According to ωB97M-V/SMD//B3LYP-D4 with no outer waters, aqueous [Ru(C2H8N2)(OH)(H2O)3]⁺ (octahedral, singlet, ligand bound by 2 amine N; ligand, in any protonation state: ethylenediamine) has a Wiberg bond order from Ru to the ligand's amine N of 0.43, a Wiberg bond order from Ru to hydroxide of 0.45 and a Wiberg bond order from Ru to water of 0.22.